Computed values

## an O vacancy with added F near the interface of amorphous La2O3 on amorphous SiO2, 6.1 Å into the amorphous La2O3 from interface 1
DFT-HSE06 results
remark: one site in one model; includes a wider rearrangement of the stack; not checked against measurements
Eb(F) referenced to F interstitial 5.2 Å inside a-La₂O₃, bound > 0, EF = EC of a-La₂O₃: -1.94 eV